{"formula": "NiPtO4", "sg": "P2/m", "case": "nanosheet, 2-layer slab", "xc": "rev-vdW-DF2", "conduction band minimum below the vacuum level [eV]": 7.1}
{"formula": "MoO2", "sg": "Fd-3m", "case": "(001) surface, 6.1 Å film", "xc": "DFT-PBEsol", "workfunction [eV]": 5.0, "measured": "MoO2 (P21/c): work function 5.9 eV (photoemission spectroscopy)"}
{"formula": "monoclinic zirconium oxide", "case": "titanium-on-zirconium substitution, 1 of 8 replaced", "xc": "MACE-MPA-0 (machine-learned potential)", "energy of substitution [eV]": 1.4}
{"formula": "VWN2", "sg": "Imm2", "case": "niobium-on-vanadium substitution, 1 of 8 replaced", "xc": "DFT-r2SCAN", "DOS near E_F (about ±0.4 eV) [states/eV per atom]": 0.482}
{"formula": "GeSi3", "sg": "C2", "xc": "DFT-PBE", "remark": "doubtful", "DOS near E_F (about ±0.2 eV) [states/eV per atom]": 0.104}
{"formula": "Ba4ZrSnTi2O12", "sg": "Pmm2", "xc": "DFT-PBE", "remark": "doubtful: it includes the strain energy of another functional's geometry", "formation energy from the elements [eV per atom]": -2.9}
{"formula": "Ga2TeSe", "sg": "P-6m2", "case": "neutral tellurium-on-selenium antisite defect, 32-atom simulation cell, with respect to the elemental phases", "xc": "vdW-DF2", "remark": "doubtful: it includes the strain energy of another functional's geometry", "defect formation energy [eV]": 0.8}
{"formula": "antiperovskite MgCNi3", "case": "neutral missing magnesium atom, 35-atom simulation cell, with respect to the elemental phases", "xc": "DFT-r2SCAN", "remark": "doubtful: it includes the strain energy of another functional's geometry", "defect formation energy [eV]": 2.4}
{"formula": "CGeSi4", "sg": "Imm2", "case": "(100) face, 3.6 Å thick", "xc": "DFT-PBEsol", "conduction band minimum below the vacuum level [eV]": 4.2}
{"formula": "tetragonal silicon disulfide", "sg": "I-42d", "case": "(110) face, 17.1 Å thick", "xc": "PBE+D3(BJ)", "conduction band minimum below the vacuum level [eV]": 4.3}
{"formula": "MgZnSe2", "sg": "R3m", "case": "(11-20) face, 4.0 Å thick", "xc": "RPBE", "E_surf [J/m2]": 0.3}
{"formula": "Sb2AsPO8", "sg": "Pm", "xc": "PBE+D3(BJ)", "mean nearest-neighbour (NN) distance of phosphorus for a coordination number of 4 [Å]": 1.555}